Calculated properties

* indium tantalate (InTaO₄) in Cmmm: MACE-MPA-0 (machine-learned potential) enthalpy of formation -2.48 eV per atom
* CaB4O7 in Pmn21, Sb substituting for Ca, 1 in 4: r²SCAN+D3(BJ)-ATM substitutional energy 8.04 eV
* Sn₃Ge₂Si₃ in P3m1, Si(Sn)⁰ (site 2 of 3), 32-atom cell: optPBE-vdW calculated HOMO-LUMO energy gap ΔE_HL 0.000 eV
* ZrAuZn₂ in Fm-3m: PBEsol average DOS within approximately ±0.2 eV of the Fermi level 0.503 states/eV per atom, average band velocity magnitude at E_F 4.428 10⁵ m/s, polycrystalline shear modulus in the Voigt-Reuss-Hill approximation 41.94 GPa, E_VRH 114.1 GPa, stiffness matrix element C11 173.8 GPa, stiffness matrix element C12 116.8 GPa
* MnIrCoSi in Imm2: HSE06 magnetic moment 1.25 μ_B/atom
* SrMn₂F₆(010) slab in C2/m, 8.1 Å film: r²SCAN (remark: not the ground state) ionization energy 4.79 eV
* NiAg₈ in I4/mmm, Au(Ag) (next to 10 Ag and 2 Ni), 1 in 24: PET-OMAD-S (machine-learned potential) substitutional energy -0.21 eV
* low-pressure magnesium boron nitride, Pt(Mg) (3-fold site), 1 in 24: r²SCAN unit-cell parameter a 3.522 Å, unit-cell parameter c 16.17 Å, mean dopant–neighbour distance over the 3 closest atoms 2.080 Å, ΔV/V (per-atom volumes) 0.330 %